Calculated properties

Task: estimate the r2SCAN+rVV10 result for a loss peak (mostly the O-H stretch of OH bonded to Ta; the lower in wavenumber of 2 such) in the infrared difference spectrum (after less before, reacting groups only, field normal to the surface, 20 cm-1 line width) of the step Ta-O-H* + HfCl4 → Ta-O-HfCl3* + HCl (earlier: TaCl5 binds at O-H and loses Cl as HCl, then H2O replaces the grafted group's Cl with OH, releasing HCl (four times)) on α-cristobalite SiO2(101) with 4.9 single silanols per nm² (1.6 nm² cell) (remark: such values missed their lab check in r2SCAN+rVV10; the product may have lower forms).
Answer: harm. freq. 3801 cm^-1

Q: What does DFT (PBEsol) give for the band of the Ge-N stretch of NH2 bonded to Ge (mixed with the wag of NH2 bonded to Ge; one mode per cell) at the reacting site after the step NH3(g) → NH2* + H* (at the two atoms of one dimer (bare Ge and bare Ge)) on H/Si(001)-(2×1) (fully covered apart from the reacting sites) (2.4 nm² cell) (remark: the product may have lower forms)?
A: The harm. freq. is 655 cm^-1.